{"formula": "cesium copper fluoride (Cs3CuF6)", "sg": "C2/m", "xc": "r2SCAN", "m_h at 10° to [100] [m_e]": 48}
{"formula": "potassium gold oxide (KAuO)", "sg": "I4/mmm", "xc": "r2SCAN", "m* of holes parallel to the (001) plane [m_e]": 8.6, "c-axis hole effective mass [m_e]": 2.9}